DFT results

Calculations on Mn-for-Si substitution at the Σ5 (310)[001] STGB of fluorite NiSi₂ (lowest-energy site, one solute atom per 0.92 nm²) with r2SCAN meta-GGA yield a shortest Mn-Ni distance from the solute of 2.48 Å, a shortest Mn-Si distance from the solute of 2.53 Å, a Bader partial charge of the Mn impurity atom of 0.78 e, a Hirshfeld magnetic moment on the Mn solute atom of 3.78 μB and a manganese solute atomic volume from Voronoi analysis of 16.4 Å3.